r²SCANh gives AuZnRbTe2 [Cmme] a calculated energy gap of 2.23 eV.
DFT (r2SCAN) gives Ca2CuAgNiO2S2 [I-4m2] a calculated energy gap of 0.00 eV.
DFT (r2SCAN) gives Al8N2P4SbAs [Amm2] (uniaxial [001] strain of -2.25%, laterally clamped) a calculated energy gap of 0.00 eV.
hybrid DFT (HSE06) predicts that VTaN [P4/nmm] has a calculated energy gap of 0.00 eV.
r²SCAN+rVV10 gives Ti3S5Se [R3] (remark: doubtful: the gap is so narrow that the bands may be crossed or inverted) a calculated energy gap of 0.05 eV.
r²SCAN+D3(BJ)-ATM predicts that GeSiO4 [I41md] has a calculated energy gap of 4.02 eV.
hybrid DFT (HSE06) predicts that Pt2VSSe5 [P3m1] (AFM, alternating (10-10) planes) has a calculated energy gap of 0.00 eV.
DFT (PBEsol) gives Ag2YSb [P63/mmc] a calculated energy gap of 0.00 eV.
DFT (r2SCAN) predicts that Ga3Co4Cr [P4/mmm] (external pressure of 12 GPa) has a calculated energy gap of 0.00 eV.
evGW0@r²SCAN predicts that HgGe2O5 [P-1] has a calculated energy gap of 2.82 eV.
DFT (LDA) gives ordered SnSe0.5Te0.5 [Cm] (uniaxially strained by -0.5% along [100]) a calculated energy gap of 0.37 eV.
DFT (PBEsol) predicts that In3Ni2Co2Hf [P-4m2] has a calculated energy gap of 0.00 eV.